DFT results

When interstitial Cu at the Sb core of the 30° Shockley partial in AlSb [F-43m] (Burgers vector 1/6⟨112⟩, line along ⟨110⟩, glide plane (111), core structure: glide set, with its core atoms paired along the line, one defect per 17.5 Å of line) is calculated with r²SCAN (remark: this method missed its lab check in Si; the clean core has a lower form, which was corrected for; includes the potential of a charged line, which depends on the cell), the binding energy to the dislocation (positive if they attract, Fermi level 0.14 eV above the valence band) is 0.10 eV and the binding energy to the dislocation (positive if they attract, Fermi level 0.78 eV above the valence band) is 1.38 eV.
When gaseous Mn(EtCp)(OH)⁺ (cation of: (ethylcyclopentadienyl)(hydroxo)manganese) is calculated with ωB97M-V//ωB97X-D3(BJ), the ground-state spin multiplicity is 5.
We ran DD-PBE0 on HSE06 geometries on the Al–Zr complex (AlSi–ZrSi) in α-quartz silica (charge 0, spin 1/2, about C1 symmetry, nucleus: Si with 4 O at 1.60 to 1.62 Å, 4.78 Å from the atom with the most spin) (remark: HSE06, which gave the structure, may spread the hole too far; the isotropic part lacks core polarization) and found that its isotropic ²⁹Si hyperfine coupling a is 0.52 MHz and its axial ²⁹Si hyperfine coupling b (A∥ = a + 2b) is -0.13 MHz.
When the C–vacancy complex (CB–VB) in zinc blende boron nitride (charge -1, spin 1/2, about Cs symmetry, nucleus: N with 4 B at 1.56 to 1.59 Å, 2.43 Å from the atom with the most spin) is calculated with r²SCAN on HSE06 geometries (remark: in a test radical the isotropic part was over 25% off the all-electron value), the isotropic ¹⁴N hyperfine coupling a is 7.89 MHz and the axial ¹⁴N hyperfine coupling b (A∥ = a + 2b) is 2.40 MHz.
When sigma-5 (210)[001] symmetric tilt grain boundary in fcc Rh with Ge impurity (solute concentration at the boundary of 1 atom/0.81 nm²) is calculated with r²SCAN (remark: not checked against measurements; the host has moments that may be an artifact), the free-surface segregation energy from a substitutional site in bulk Rh (negative if bound) (solute at its most stable site on either fracture surface) is -1.64 eV.
When Ar at an interstitial site (Arᵢ) in alpha-aluminum fluoride [R3̄c, no. 167] (chemical potentials referenced to the elemental phases) is calculated with HSE (remark: a lower state may be missing; not checked against measurements), the formation energy with Fermi level in mid gap is 3.90 eV, the most stable charge with Fermi level in mid gap is 0.00 e, the formation energy with Fermi level at valence band top (charge +1) is 2.74 eV and the formation energy with Fermi level at valence band top (charge 0) is 3.90 eV.
We ran r²SCAN with HSE06 band edges on Fe at an interstitial site (Feᵢ) in ferroelectric lithium niobate [R3c, no. 161] (under the most favourable growth conditions for the dopant, Δμ_Fe = 0 eV relative to the elemental phase) (remark: a lower state may be missing; an unsure finite-size correction; not checked against measurements) and found that its formation energy with Fermi level at valence band top (charge +6) is -12.43 eV.
We ran PBEsol on HSE06 geometries on the Sc–Ta complex (ScHf–TaHf) in HZO [Pc, no. 7] (polar orthorhombic phase, Hf and Zr in alternate (001) planes, charge +1, spin 1/2, about C1 symmetry, nucleus: O with 1 Hf at 2.02 Å, 1 Zr at 2.13 Å and 1 Sc at 2.15 Å, 2.68 Å from the atom with the most spin) and found that its isotropic ¹⁷O hyperfine coupling a is -5.96 MHz, its axial ¹⁷O hyperfine coupling b (A∥ = a + 2b) is -16.0 MHz, its quadrupole coupling eQVzz/h of ¹⁷O is -0.15 MHz and its net spin on the atom (in its Voronoi cell) is 0.104 electrons.